Crystal	Symmetry	Case	Theory	Remark	Formation energy [eV]
trigonal magnesium cadmium selenide (MgCdSe<sub>2</sub>)	P3m1, trigonal	neutral vacancy on the Cd sublattice (site 1 of 3), 48-atom cell, from the pure elements	PBEsol	doubtful	3.43
monoclinic Al<sub>5</sub>As<sub>4</sub>Sb	Cm, monoclinic	neutral vacancy on the Sb sublattice, 50-atom cell, from the pure elements	r2SCAN	-	3.20
tetragonal intermetallic Au<sub>2</sub>AgSn	P4/mmm, tetragonal	neutral Au-on-Ag antisite defect, 32-atom cell, from the pure elements	TM	doubtful: it includes the strain energy of another functional's geometry	0.05
rhombohedral cadmium zinc selenide (Cd<sub>3</sub>Zn<sub>4</sub>Se<sub>7</sub>)	R3, rhombohedral	neutral vacancy on the Zn sublattice (site 2 of 2), 42-atom cell, from the pure elements	MACE-MPA-0 (machine-learned potential)	-	1.93